Cl_i migration in Ta2C (ditantalum carbide) (No. 164) (resting configuration: Cl on an C site, C pushed out, highest-energy saddle for in-plane (001) diffusion, Cl bonded to 4 Ta and 1 C) was studied in r2SCAN meta-GGA, where its Bader charge of Cl equals -1.06 e and its Bader volume of Cl equals 14.1 Å³.
A Cl atom (bonded to 2 Zn of the surface) of reacted SiHCl3 (split into Cl2HSi (on O) and Cl (on Zn)) on ZnO(10-10) (wurtzite), fluorinated, 11.9 F per square nanometre (surface coverage 0.75 nm⁻²) was studied in r2SCAN on r2SCAN+rVV10 geometries (remark: the surface is metastable, as it has a lower form; other products may be lower), where its Bader charge of Cl (ground state) equals -0.58 e, its Bader charge of Cl (with the core hole, counting its charge) equals 0.10 e and its adsorbate's gain of Bader electrons with the core hole (which overstates the charge transfer) equals 0.30.
Cl substituting for C adjacent to Sc substituting for Si in 4H-carborundum (No. 186) (4H polytype, charge 0, on the C site with 4 Si at 1.89 Å and the Si site with 4 C at 1.88 to 1.89 Å, atom: Cl with 3 Si at 2.23 to 2.65 Å and 1 Sc at 2.47 Å, part of the defect) was studied in r2SCAN meta-GGA, where its Bader charge of Cl (ground state) equals -0.87 e.
A Cl atom (bonded to W, and to Si of the surface; one of 2 alike) of intact adsorbed WCl5 on pristine NiSi(010) in the Pnma setting with b as the smallest lattice parameter (surface coverage 0.89 nm⁻²) was studied in r2SCAN on r2SCAN+rVV10 geometries (remark: the thin slab distorts; the surface is metastable, as it has a lower form; at best metastable, as a reacted form is lower), where its Bader charge of Cl (ground state) equals -0.68 e, its Bader charge of Cl (with the core hole, counting its charge) equals -0.09 e, its adsorbate's gain of Bader electrons with the core hole (which overstates the charge transfer) equals 0.55 and its range of the initial-state Cl 2p3/2 shifts over the like atoms (highest less lowest) equals 0.18 eV.
A Cl atom (in Cl3Ti; bonded to Ti, and to 2 W of the surface) of the adsorbed product of the step TiCl4 → TiCl3* + Cl* on W(110), with half a layer of O in threefold hollows (2×1) (coverage 0.88 per nm²) was studied in r2SCAN on r2SCAN+rVV10 geometries (remark: the product may have lower forms), where its Bader charge of Cl (ground state) equals -0.59 e, its Bader charge of Cl (with the core hole, counting its charge) equals -0.04 e and its adsorbate's gain of Bader electrons with the core hole (which overstates the charge transfer) equals 0.59.
A Cl atom (in CH3AlCl; bonded to Al, and to Zr of the surface; accepting an H bond from O) of the adsorbed product of the step O-H* + AlMe2Cl → O-AlMeCl* + CH4 on monoclinic ZrO2(001) hydroxylated to 7.5 bridged OH groups/nm² (surface coverage 0.93 nm⁻²) was studied in r2SCAN on r2SCAN+rVV10 geometries (remark: the product may have lower forms), where its Bader charge of Cl (ground state) equals -0.78 e, its Bader charge of Cl (with the core hole, counting its charge) equals -0.02 e and its adsorbate's gain of Bader electrons with the core hole (which overstates the charge transfer) equals 0.20.
A Cl atom (in ClHSi; bonded to Si; accepting an H bond from O) of the adsorbed product of the step O-H* + O-SiHCl2* → (O)2SiHCl* + HCl (earlier: SiHCl3 binds at O-H and loses Cl as HCl) on α-Al2O3 (0001) (hydroxylated, bridging OH: 15.3 nm⁻²) (surface coverage 0.73 nm⁻²) was studied in r2SCAN on r2SCAN+rVV10 geometries (remark: the product may have lower forms), where its Bader charge of Cl (ground state) equals -0.79 e, its Bader charge of Cl (with the core hole, counting its charge) equals 0.01 e and its adsorbate's gain of Bader electrons with the core hole (which overstates the charge transfer) equals 0.18.
A Cl atom (bonded to Hf; one of 2 alike) of intact adsorbed HfCl4 on HfO2(-111) (monoclinic, hydroxylated, 2.3 terminal OH + 2.3 bridging OH + 2.3 H2O per nm²) (surface coverage 0.76 nm⁻²) was studied in r2SCAN on r2SCAN+rVV10 geometries (remark: a bond of the surface opens), where its Bader charge of Cl (ground state) equals -0.64 e, its Bader charge of Cl (with the core hole, counting its charge) equals 0.08 e, its adsorbate's gain of Bader electrons with the core hole (which overstates the charge transfer) equals 0.19 and its range of the initial-state Cl 2p3/2 shifts over the like atoms (highest less lowest) equals 0.09 eV.
A Cl atom (bonded to Si; one of 3 alike) of intact adsorbed SiCl4 on bare β-Si3N4 (10-10) surface (surface coverage 0.76 nm⁻²) was studied in r2SCAN on r2SCAN+rVV10 geometries (remark: at best metastable, as a reacted form is lower), where its Bader charge of Cl (ground state) equals -0.70 e, its Bader charge of Cl (with the core hole, counting its charge) equals 0.04 e, its adsorbate's gain of Bader electrons with the core hole (which overstates the charge transfer) equals 0.10 and its range of the initial-state Cl 2p3/2 shifts over the like atoms (highest less lowest) equals 0.26 eV.
Within r2SCAN on r2SCAN+rVV10 geometries, a Cl atom (in Cl3Zr; bonded to Zr; accepting an H bond from N; one of 3 alike) of the adsorbed product of the step N-H* + ZrCl4 → N-ZrCl3* + HCl on TiN(111), with a full layer of NH in the places of the next N (coverage 1.08 per nm²) (remark: an idealized termination; the product may have lower forms) is found to have a Bader charge of Cl (ground state) of -0.66 e, a Bader charge of Cl (with the core hole, counting its charge) of 0.02 e, an adsorbate's gain of Bader electrons with the core hole (which overstates the charge transfer) of 0.49 and a range of the initial-state Cl 2p3/2 shifts over the like atoms (highest less lowest) of 0.31 eV.
Within r2SCAN meta-GGA, Cl bound to the P vacancy in MoP (molybdenum monophosphide) (No. 187) (6 Mo and 2 P around the chlorine atom) is found to have a Bader charge of Cl of -0.77 e and a Bader volume of Cl of 15.0 Å³.
A Cl atom (in Cl3Hf; bonded to Hf) of the adsorbed product of the step HfCl4 → HfCl3* + Cl* on clean Ta(110) (surface coverage 0.81 nm⁻²) was studied in r2SCAN on r2SCAN+rVV10 geometries (remark: the product may have lower forms), where its Bader charge of Cl (ground state) equals -0.65 e.